Simulation summary

clean W(110) vs. a-Si₃N₄, σ(NH₂) = 4.3 nm⁻², σ(NH) = 4.3 nm⁻², initial uptake of trichloro(cyclopentadienyl)hafnium after the inhibitor acetylacetone (enol) (100 Pa; a full layer wherever it stays), precursor pressure at the surface 10 Pa
functional: transition-state theory on optB88-vdW//r2SCAN+rVV10 (no better than guessing on published processes)
remark: r2SCAN+rVV10 missed its lab check on sticking probabilities; first steps on ideal surfaces, not a film's selectivity; one patch of a glass that a learned potential made; the limits are for a further step that takes 1 s or no time; the slab has a lower form; this approach missed its lab check on selectivity; uptake on W(110) is rough
lower bound on the base-10 logarithm of the uptake rate on W(110) relative to Si₃N₄ at 150 °C: 23.7
lower bound on the base-10 logarithm of the uptake rate on W(110) relative to Si₃N₄ at 250 °C: 18.5
lower bound on the base-10 logarithm of the uptake rate on W(110) relative to Si₃N₄ at 350 °C: 13.8
upper limit of log10 of the uptake rate on W(110) over that on Si₃N₄ at 150 °C: 45.3
upper limit of log10 of the uptake rate on W(110) over that on Si₃N₄ at 250 °C: 37.0
upper limit of log10 of the uptake rate on W(110) over that on Si₃N₄ at 350 °C: 31.4